DFT results

## hafnium copper silicide Hf$_{3}$Cu$_{4}$Si$_{2}$ (P$\bar{6}$2m)
r²SCAN results
formation energy: -0.53 eV per atom

## radium phosphide RaP$_{3}$ (C2/m)
r²SCAN+rVV10 results
mean Bader basin volume (Ra): 30.6 Å³
mean Bader basin volume (P): 24.5 Å³

## Ca4Pd3Ag2 (C2/m)
r²SCAN results
unscreened plasma energy of free electrons: 4.17 eV
least unscreened plasma energy over polarisations: 3.83 eV
lowest plasmon: 8.91 eV
plasmonic quality −ε1/ε2 at 633 nm: 0.65
sunlight absorbed by an opaque piece: 39 %
daylight through a 10 nm film: 43 %

## GeSSe$_{2}$Th$_{4}$ (P2/m)
r²SCAN+rVV10 results
nearest neighbours (Th–S): 2.87 Å
nearest neighbours (Th–Ge): 2.93 Å
nearest neighbours (Th–Se): 2.99 Å

## Ba2(ClO2)4·7H2O (C2/c)
r²SCAN+rVV10 results
bulk modulus: 32 GPa

## C$_{5}$H$_{12}$GaN (P2$_{1}$/c)
r²SCAN+rVV10 results
energy above hull: 144 meV/atom
cohesive energy: 4.05 eV/atom
density: 1.59 g/cm³

## strontium lanthanum iridium oxide SrLa$_{2}$IrO$_{6}$ (P2$_{1}$/c)
r²SCAN shifted to the HSE06 gap results
refractive index at long wavelengths: 2.22
electronic permittivity: 4.92
refractive index at 589 nm: 1.93
birefringence at long wavelengths: 0.195
birefringence at 589 nm: 0.422
onset of direct absorption at 1 per μm: 1.65 eV

## AsLuSe (Pnma)
r²SCAN results
quadrupole coupling size (As): 237 MHz
highest NQR line (As): 119 MHz
field gradient Vzz (Se): -3.90 ×10²¹ V/m²
field gradient's asymmetry (Se): 0.25

## Fe-Zn compound FeZn (Pmma)
r²SCAN results
interband ε2 (3 eV): 15
interband ε2 (5 eV): 9.5

## barium lanthanum sulfide Ba$_{5}$La$_{3}$S$_{8}$ (R$\bar{3}$m)
r²SCAN+rVV10 results
elastic constant (C11): 102 GPa
elastic constant (C12): 32.0 GPa
elastic constant (C13): 45.8 GPa
elastic constant (C33): 90.8 GPa
elastic constant (C44): 47.8 GPa
elastic constant (C14): -18.9 GPa

## barium lanthanum chloride BaLaCl$_{4}$ (C2/c)
r²SCAN+rVV10 results
quadrupole coupling size (La): 38.9 MHz
highest NQR line (La): 8.29 MHz

## Cl$_{2}$NaO$_{2}$U (Amm2)
r²SCAN+U results
sizes of spin moments (with spin-orbit coupling, U): 0.84 μB